Calculated properties

Compound & Symmetry & Theory & Volume [A^3/atom] \\
\hline
In1 La1 Ni1 Pd3 & R3m, no. 160 & PBEsol & 17.5 \\
In2 Se3 Y7 & C2/m, no. 12 & PET-OMAD-S (machine-learned potential) & 26.3 \\
Au4CuIn & F-43m & LDA & 18.1 \\
Ga1 La1 & Pm-3m, no. 221 & HSE06 & 26.9 \\